## tetragonal Fe₅Ga₄Mn (#123)
OFR2 results
magnetic moment: 0.46 μB/atom

## cubic Co₄NbW (#216)
DFT-LDA results
magnetic moment: 0.20 μB/atom